DFT results

At the LDA level, YCu4Zn2 (I4/mmm, no. 139) (remark: without LO-TO splitting) shows a top optical phonon of 322 cm-1.

At the r²SCAN+D3(BJ) level, Zr3S2Se4 (P-3m1, no. 164) (+1% (0001) biaxial strain) (remark: without LO-TO splitting) shows a top optical phonon of 320 cm-1.

At the PET-OMat-S (machine-learned potential) level, Ca2AgGa (P4/mmm, no. 123) (remark: without LO-TO splitting) shows a top optical phonon of 182 cm-1.

According to HSE06, Co2GaGe2 (P-3m1, no. 164) (remark: without LO-TO splitting) has a top optical phonon of 318 cm-1.

According to MACE-MPA-0 (machine-learned potential), Y2Ga (I4/mmm, no. 139) (remark: without LO-TO splitting) has a top optical phonon of 156 cm-1.

At the PET-OMat-S (machine-learned potential) level, Sc2NiAl (P4/mmm) (remark: without LO-TO splitting) shows a top optical phonon of 269 cm-1.

According to PBEsol, Au2HgSiTe4 (I-42m, no. 121) (remark: without LO-TO splitting) has a top optical phonon of 323 cm-1.

According to PBEsol, Si5C (P3m1, no. 156) (remark: without LO-TO splitting) has a top optical phonon of 719 cm-1.

According to r2SCAN, ScZrAl4 (F-43m, no. 216) (remark: without LO-TO splitting) has a top optical phonon of 484 cm-1.

At the PBEsol level, Sc2O (P63mc) (remark: without LO-TO splitting) shows a top optical phonon of 430 cm-1.

At the r2SCAN level, B3 magnesium selenide (+1.2% (111) biaxial strain) (remark: without LO-TO splitting) shows a top optical phonon of 267 cm-1.

According to r2SCAN, Ba3Lu4O9 (R32, no. 155) (+1.8% shear deformation between [11-20] and [1-100]) (remark: without LO-TO splitting) has a top optical phonon of 690 cm-1.

At the PBEsol level, Cd2HgSnS4 (Pmm2, no. 25) (remark: without LO-TO splitting) shows a top optical phonon of 274 cm-1.

At the r²SCAN+D3(BJ) level, Nb3Te2 (I4/mmm, no. 139) (+2% (001) biaxial strain) (remark: without LO-TO splitting) shows a top optical phonon of 269 cm-1.

At the PBEsol level, orthorhombic platinum silicide (uniaxially strained by +2% along [001], zero transverse strain) (remark: without LO-TO splitting) shows a top optical phonon of 394 cm-1.

At the PET-OMat-S (machine-learned potential) level, CsRbBi2S4 (C2) (+3.6% shear strain between [100] and [010]) (remark: without LO-TO splitting) shows a top optical phonon of 298 cm-1.